1. deposition of solid W from one WF₆(g) and 3 H₂O(g), releasing 3/2 O₂(g) and 6 HF(g): optB88-vdW//rev-vdW-DF2 (remark: this method missed its lab check, putting depositions too far uphill) electronic contribution to the reaction energy 10.39 eV, ΔG at 200 °C with each gas at 1 bar 7.87 eV, ΔG at 300 °C with each gas at 1 bar 7.39 eV, ΔG at 400 °C with each gas at 1 bar 6.91 eV
2. reaction Mo(N(CH3)2)4(g) + 16 H2O(g) → Mo(s) + 8 CO2(g) + 28 H2(g) + 2 N2(g): rev-vdW-DF2 (remark: this method missed its lab check, putting depositions too far uphill) electronic contribution to the reaction energy 10.03 eV, ΔG at 200 °C with each gas at 1 bar -6.60 eV, ΔG at 300 °C with each gas at 1 bar -8.98 eV, ΔG at 400 °C with each gas at 1 bar -11.43 eV